Calculated properties

B2 TaRu (space group Pm-3m), at 3 GPa | LDA (VWN) | density of states N(E) averaged over approximately EF ± 0.2 eV: 1.552 states/eV per atom | mean Fermi velocity ⟨vF⟩: 3.461 10⁵ m/s
Al₃Zn₅La₂ (space group P4̄m2) | optB88-vdW (remark: doubtful) | density of states N(E) averaged over approximately EF ± 0.2 eV: 0.400 states/eV per atom